First-principles data

| crystal | symmetry | system | functional | remark | result |
|---|---|---|---|---|---|
| LaAlH6(11-20) | R-3m | t_film = 6.4 Å | PBEsol | - | E_vac − E_CBM 2.99 eV |
| hcp elemental rhodium | P6_3/mmc | - | PBE | doubtful | avg. Fermi velocity v_F 3.670 10⁵ m/s |
| L11 NiCu(11-20) | - | t_film = 4.9 Å | RPBE | - | near-Fermi-level density of states (DOS, window half-width ≈ 0.2 eV) 1.186 states/eV per atom |
| La2BiO2 | I4/mmm | (101) surface, 7.7 Å film | r2SCAN | - | near-Fermi-level density of states (DOS, window half-width ≈ 0.2 eV) 0.328 states/eV per atom |